DFT results

Within rev-vdW-DF2, WNbSSe3 [C2/m] is found to have a formation energy of -0.79 eV per atom.
Within DFT-PBEsol, ordered Sn0.1875Si0.8125 [R3m] is found to have a formation energy of 0.11 eV per atom.
Within LAK, AuSbO2 [P6_3/mmc] (remark: doubtful: it includes the strain energy of another functional's geometry) is found to have a formation energy of -0.74 eV per atom.
Within PET-OMat-S (machine-learned potential), Ta7Ru [Im-3m] is found to have a formation energy of -0.12 eV per atom.
Within rVV10, Cr2MoS2Se4 [P3m1] is found to have a formation energy of -0.57 eV per atom.
KFeF6 [R-3] was studied in WC, where its formation energy equals -2.11 eV per atom.
ZrSnSi4CGe5 [R3] was studied in DFT-r2SCAN (remark: doubtful: it includes the strain energy of another functional's geometry), where its formation energy equals 0.34 eV per atom.
Within r²SCAN+rVV10, WMo2Te6 [P-6m2] is found to have a formation energy of -0.22 eV per atom.
TiW2S2Se4 [P3m1] was studied in rMS-RPBEl (remark: doubtful: it includes the strain energy of another functional's geometry), where its formation energy equals -0.66 eV per atom.
Within DFT-PBEsol, Ba2Hg2PBiO [Cm] (remark: doubtful: the cells may differ in a second way, such as a distortion that only some of them made, so their differences needn't come from the stated change) is found to have a formation energy of -0.96 eV per atom.
W2Co3PtNi2 [Pmm2] was studied in OFR2 (remark: doubtful: it includes the strain energy of another functional's geometry), where its formation energy equals -0.01 eV per atom.
Within DFT-PBEsol, AgIn5 [I4/mcm] is found to have a formation energy of 0.00 eV per atom.
Ge5S2SeTe2 [C2/m] was studied in DFT-r2SCAN, where its formation energy equals -0.05 eV per atom.
Within SCAN, Ba8InN4 [R-3m] (remark: doubtful: it includes the strain energy of another functional's geometry) is found to have a formation energy of -0.57 eV per atom.
Within DFT-PBEsol, MoRuCo [P6_3/mmc] is found to have a formation energy of -0.02 eV per atom.
Within DFT-HSE06, ordered InSb0.6As0.4 [C2] is found to have a formation energy of -0.27 eV per atom.
Ba2ZrPbO6 [C2/m] was studied in r²SCAN+rVV10 (remark: doubtful: it includes the strain energy of another functional's geometry), where its formation energy equals -2.88 eV per atom.
CsRbOsCl4Br2 [I-4m2] was studied in MS-PBEl (remark: doubtful: it includes the strain energy of another functional's geometry), where its formation energy equals -1.04 eV per atom.
Within DFT-HSE06, La5Se4S [I4/mmm] (remark: doubtful: it includes the strain energy of another functional's geometry) is found to have a formation energy of -2.22 eV per atom.
Within PET-OMat-S (machine-learned potential), Ta2In [I4/mmm] is found to have a formation energy of 0.12 eV per atom.
Within DFT-PBEsol, In2Ga2P3As [R3m] is found to have a formation energy of -0.27 eV per atom.
Within DFT-PBEsol, Pb6Cd4Se4TeS5 [Pm] is found to have a formation energy of -0.49 eV per atom.
Sr2CoZnO2Se2 [P3m1] was studied in DFT (LDA) (remark: doubtful: it includes the strain energy of another functional's geometry), where its formation energy equals -1.71 eV per atom.
Within DFT-r2SCAN, CsLaSn2O6 [P4/mmm] is found to have a formation energy of -2.33 eV per atom.